Simulation summary

Compound; Space group; System; expt.; Functional; Remark; Result
Y₃Tl (0001) surface; P6₃/mmc; slab: large; -; RPBE; -; "*COOH adsorption energy ΔE from RPBE -2.30 eV; *HCOO adsorption energy ΔE from RPBE -3.28 eV; DFT-RPBE adsorption energy of COOH relative to that of HCOO 0.98 eV"
La₈Hf₁₅FeIr₁₆; P4̄m2; -; -; DFT-PBEsol; the magnetic order is undecided; "largest atom-resolved magnetic moment 2.49 μ_B; magnetisation μ0M 0.02 T; absolute value of the spin polarization at EF 1 %; E(lowest non-FM order) − E(FM) 1 meV per magnetic atom"
antiperovskite Ba₃SnO; -; -; -; r²SCAN+rVV10; -; "calculated density 5.65 g cm⁻³; signed distance to the hull of all other phases (positive above) -69 meV per atom; atomization energy per atom 4.27 eV atom⁻¹; density of states at the Fermi level 0.02 per eV per atom"
Mn₁₆GeSi₁₅O₄₈; P1; -; -; PBE0; -; atomic volume 12 Å3/atom
Y₆CoBi₂; Imm2; -; -; DFT-r2SCAN; -; "largest atom-resolved magnetic moment 1.51 μ_B; magnetisation μ0M 0.17 T; absolute value of the spin polarization at EF 35 %; E(lowest non-FM order) − E(FM) -25 meV per magnetic atom"
Y4Mg3Zn; P4/mmm; -; -; r²SCAN+rVV10; -; atomic volume 26 Å3/atom
NiIn₂O₄; Imma; -; -; DFT-HSE06; -; theoretical energy band gap 2.0 eV
Ag₁₆Be₇NiGe₈S₃₂; C2; -; -; r²SCANh; the magnetic order is undecided; magnetic moment 0.0 μB per atom
Ra₅Nb₅O₁₇; Immm; -; -; DFT-r2SCAN; -; E_f -3.1 eV atom⁻¹
In24GaAl7N32; P1; (-111) surface; -; DFT-r2SCAN; -; γ_surf 1.5 J m⁻²
RbScSnO₄; Pm; -; -; DFT-HSE06; -; theoretical energy band gap 4.5 eV
Ba₃W₂O₉; R3̄c; -; -; DFT-HSE06; -; "theoretical lowest direct bandgap 5.07 eV; theoretical band gap including spin-orbit coupling 4.97 eV"
GaAlBi₂; I4̄2d; face: (1 1 6); -; r²SCAN+rVV10; -; "area-weighted mean surface energy from the Wulff construction 0.57 J m⁻²; Wulff shape flatness 1; particle elongation (Gibbs–Wulff construction) 1.05; Wulff crystal sphericity 0.94; formation energy of a 5 nm nanoparticle 0.162 eV atom⁻¹; area fraction of {116} facets in the Wulff shape 0.0 %"
LaMg₃Sb₃; P6₃/mmc; -; -; r²SCAN+rVV10; -; atomic volume 31 Å3/atom
CrGe; P2₁3; -; -; DFT-r2SCAN; -; incompressibility 75 GPa
Cu₂ZnSiTeSe₃; Cm; -; -; DFT-r2SCAN; -; magnetic moment 0.0 μB per atom
Sr₂MgWO₆; C2/m; -; Sr2MgWO6 (phase not stated): optical gap = 3.6 eV (absorption onset, approximate); DFT-HSE06; -; theoretical energy band gap 4.5 eV
chalcopyrite LiInSe₂ (1 1 0) surface; -; -; -; RPBE; -; "DFT-RPBE adsorption energy E_ads of O 1.62 eV; *CO adsorption energy ΔE from RPBE -0.08 eV; energy of adsorption of O minus that of CO using the Hammer–Hansen–Nørskov revised PBE (RPBE) functional 1.70 eV"
Ag₂GaAlO₄; P2/m; -; -; DFT-HSE06; -; theoretical energy band gap 2.4 eV
Pb₂Se₅; P1; Hᵢ defect; -; the study of a defect (r²SCAN+rVV10, against HSE06's band edges); -; defect formation energy at mid-gap under the most favorable growth conditions 0.65 eV
Bi17In6AsO36; P1; (110) surface; -; DFT-r2SCAN; -; γ_surf 0.3 J m⁻²
SnGe4O9; C2; (20-1) surface; -; DFT-r2SCAN; -; γ_surf 1.1 J m⁻²
wurtz-stannite Ag₂HgGeS₄; Pmn2₁; -; -; DFT-HSE06; -; magnetic moment 0.0 μB per atom
double perovskite Nd₂MgTiO₆; -; Hᵢ defect; -; DFT-r2SCAN; 4f moments left out; total magnetic moment of the cell with one extra H atom relative to the pristine cell 1 μ_B